Simulation summary

Formula	Symmetry	Case	Functional	Remark	Result
Al2Ga3InN6	C222, no. 21	neutral native gallium interstitial (Ga_i), supercell of 24 atoms	r2SCAN	-	maximum host-atom displacement 1.018 Å
Fe2CoNi	Cm	neutral Ni vacancy, 36-atom cell	r2SCAN	doubtful: the cells may differ in a second way, such as a distortion that only some of them made, so their differences needn't come from the stated change	electronic density of states near the Fermi level (within about 0.4 eV) 0.782 states/eV per atom; spin polarisation in the vicinity of the Fermi level -63.81 %; total spin moment per cell 72.75 μ_B
Ta2NbNi3Al6	Cm	neutral Ni vacancy (next to 4 Al, 3 Ni and 4 Ta), 36-atom cell	r2SCAN	-	mean outward displacement of first-shell atoms from the defect site -0.010 Å; maximum host-atom displacement 0.125 Å
Bi2ZnPd9	P4/mmm, no. 123	-	rMS-RPBEl	-	electronic density of states near the Fermi level (within about 0.4 eV) 0.495 states/eV per atom
Ta3MoN2	P3m1	C substituting for N (next to 6 Ta), 1 in 8	PBEsol	-	electronic density of states near the Fermi level (within about 0.4 eV) 0.481 states/eV per atom
CuBaSeF(100)	P4/nmm, no. 129	film 8.3 angstroms in thickness	r2SCAN+SOC	doubtful: it includes the strain energy of another functional's geometry	specific surface energy 0.46 J/m2
Ca2Zn4AlGe3	P-4m2	neutral Ge-on-Al antisite, 40-atom cell	HSE06	-	electronic density of states near the Fermi level (within about 0.4 eV) 0.152 states/eV per atom
AlNi2Mg	P4/mmm, no. 123	-	HSEsol	-	theoretical band gap 0.00 eV